Formula & Space group & Functional & Bare plasma frequency ω$_{pl}$ [eV] & rms Fermi velocity ⟨v_F²⟩^(1/2) [×10⁵ m/s] & ρ$_{0}$ × λ [×10⁻¹⁶ Ω m²] & Lowest free-carrier plasma energy [eV] & ω$_{p}$,max [eV] & ρλ product along the best axis [×10⁻¹⁶ Ω m²] \\
\hline
Sc$_{7}$SbS$_{5}$ & Cmcm & r²SCAN & 2.32 & 2.42 & 24.0 & 1.93 & 2.57 & 19.2 \\
Ca$_{2}$Ag$_{3}$InSn$_{4}$ & P$\bar{4}$m2 & r²SCAN & 4.28 & 8.83 & 25.7 & 1.57 & 5.12 & 18.2 \\
LiMn$_{3}$Se$_{2}$S$_{4}$ & P$\bar{3}$m1 & r²SCAN+rVV10 & 2.31 & 3.32 & 33.0 & 1.71 & 2.56 & 27.3 \\
Mg$_{3}$In$_{5}$Ga$_{3}$ & P$\bar{6}$2m & r²SCAN & 6.64 & 9.56 & 11.5 & 6.20 & 7.43 & 9.12 \\
Tm4Mn4Sn7 & I4/mmm & r²SCAN & 1.43 & 2.45 & 65.4 & 1.29 & 1.66 & 54.0 \\
La$_{2}$Cu$_{15}$Zn$_{2}$ & R$\bar{3}$m & r²SCAN & 3.65 & 3.74 & 15.1 & 3.43 & 4.04 & 13.2 \\
Ca$_{4}$YAg$_{5}$ & P4/mmm & r²SCAN & 5.32 & 5.90 & 11.3 & 4.88 & 5.53 & 10.4 \\
Sc$_{5}$In$_{2}$ & R$\bar{3}$m & r²SCAN & 1.94 & 2.11 & 29.7 & 1.54 & 2.12 & 25.3 \\